First-principles data

LaIr2Al2 (I4/mmm, no. 139) | hybrid DFT (HSE06) | ΔH_f: -0.98 eV/atom
SrAsP (Pna21, no. 33) | mBEEF | calculated E_g^dir: 1.681 eV
TiV3Co8 (P-4m2) | DFT (r2SCAN) | net magnetization: 1.25 μB/atom
Sc3O (P6322, no. 182), ε_biax = +0.5% in the (0001) plane | rSCAN | calculated electronic band gap: 0.00 eV
Co2CuPtIr2Si6 (Pm, no. 6) | DFT (PBEsol) (remark: doubtful: the cells may differ in a second way, such as a distortion that only some of them made, so their differences needn't come from the stated change) | density of states within about 0.4 eV of the Fermi energy: 0.369 states/eV per atom
CaPb3Ge2O8 (C2, no. 5), -1% strain applied along the [010] axis | DFT (PBEsol) | V/N: 15.0 A^3/atom
HfVO4 (C2/m) | MGGAC | net magnetization: 0.17 μB/atom
CsHg (Pm-3m, no. 221) | MACE-MPA-0 (machine-learned potential) | Hill shear modulus: 2.42 GPa | aggregate Young's modulus Y (VRH): 6.21 GPa | energy relative to the P-1 phase: 40.63 meV/atom | ν (Hill average): 0.285 | longitudinal wave velocity of the polycrystalline aggregate: 1.212 km/s | transverse sound velocity v_t of the polycrystalline aggregate: 0.665 km/s
K2AgAuSe2 (C2/m, no. 12), with the lattice vectors of K2AgAuS2 | r²SCAN+D3(BJ) | calculated E_g^dir: 2.777 eV
W2Co3Al (P4/mmm, no. 123), with the lattice vectors of Ti2Co3Al | TPSS | net magnetization: 0.77 μB/atom
AmO2 (Fm-3m), +2.25% biaxial strain in the (001) plane | LDA+U (remark: doubtful) | lowest ω_opt(Γ) (< 0 if imaginary): 334.3 cm^-1
Cr2NiAu (P4/mmm, no. 123) | DFT-LDA | net magnetization: 0.00 μB/atom
Pt2Al (Pmma, no. 51), ε_biax = -2% in the (100) plane | DFT (r2SCAN) | first-shell Al bond distance (max.): 3.019 Å | strain perpendicular to the (100) plane: 2.048 %
V2FePt9 (P4/mmm, no. 123) | hybrid DFT (HSE06) (remark: doubtful) | ΔH_f: -0.61 eV/atom
Hf4NbCN4 (R3m, no. 160) | MACE-MPA-0 (machine-learned potential) (remark: without LO-TO splitting) | top zone-centre optical mode: 520 cm^-1
α-MnMoO4-type chromium(III) vanadate | r²SCAN+rVV10 | largest on-site spin moment: 2.777 μB [observed: CrVO4 (CrVO4 type, Cmcm): ordered moment = 2.1 μB (for Cr, neutron diffraction)]
ordered Cu2GeSe1.5S1.5 (Pmm2, no. 25), Pmm2 configuration, 50% heteroatomic pairs | DFT (r2SCAN) | theoretical density: 5.036 g/cc | mean nearest-neighbour distance: 2.301 Å | unit cell dimension a: 3.992 Å | b-axis lattice constant: 11.50 Å | c: 5.259 Å
TaCoNi2 (I4/mmm, no. 139) | MS-B86bl (remark: doubtful: it includes the strain energy of another functional's geometry) | energy relative to the Amm2 phase: 56.82 meV/atom
In2AlGa3Se6 (P1), P1 order | r²SCAN+D3(BJ) (remark: doubtful: it includes the strain energy of another functional's geometry) | ΔH_f: -0.66 eV/atom
PbHg6Te7 (R3m) | AM05 (remark: doubtful: it includes the strain energy of another functional's geometry) | ΔH_f: -0.19 eV/atom
Au8InSn2 (C2/m, no. 12) | DFT (PBEsol) | unit cell dimension a: 15.26 Å | b-axis lattice constant: 4.135 Å | c: 6.719 Å | theoretical density: 15.69 g/cc | mean nearest-neighbour distance: 2.890 Å | lattice angle β of the conventional cell: 105.8 degrees
Gd3AlO (P-4m2), at 3 GPa | HSE12s | calculated electronic band gap: 0.00 eV
SrCu2O2 (I41/amd) | DD-r²SCANH | calculated electronic band gap: 3.50 eV [observed: band gap = 3.3 eV (tetragonal, direct)]
AlB5N5P (P-6m2) | r²SCAN+rVV10 | unit cell dimension a: 2.898 Å | c: 20.30 Å | theoretical density: 2.049 g/cc | mean nearest-neighbour distance: 1.673 Å
AuGaSeTe (P-6m2, no. 187), with the lattice vectors of InGaSeTe | BEEF-vdW | density of states within about 0.2 eV of the Fermi energy: 0.380 states/eV per atom
ordered Hg0.75Cd0.25S0.5Se0.5 (R-3m, no. 166) | DFT (r2SCAN) | density of states within about 0.2 eV of the Fermi energy: 0.422 states/eV per atom
Ti3Nb2VGeSi2 (Amm2, no. 38) | PET-MAD-S 1.6 (machine-learned potential) | V/N: 15.7 A^3/atom
Sr2FeNbO6 (C2/m), +2.4% uniaxial strain along [010] | DFT (PBEsol) (remark: not the ground state) | V/N: 12.5 A^3/atom
scandium monotelluride (P63/mmc, no. 194) | SCAN+rVV10 | calculated electronic band gap: 0.00 eV
Hf6AlGaN (F-43m), on the lattice of Hf6InGaN | hybrid DFT (HSE06) | calculated electronic band gap: 0.00 eV
ordered RuGe0.5Si0.5 (P21, no. 4) | DFT (r2SCAN) | unit cell dimension a: 4.776 Å | b-axis lattice constant: 4.785 Å | c: 4.794 Å | theoretical density: 9.181 g/cc | mean nearest-neighbour distance: 2.413 Å | lattice angle β of the conventional cell: 90.99 degrees
FeCuGa2 (P4/mmm, no. 123) | PBEsol+SOC | density of states within about 0.2 eV of the Fermi energy: 0.553 states/eV per atom | largest on-site spin moment: 1.566 μB | largest magnitude of the atomic orbital moment μ_L: 0.071 μB